When Pb3HgS2Te2 (P4/mmm) is calculated with MACE-MPA-0 (machine-learned potential), the volume is 31.0 Å³/atom.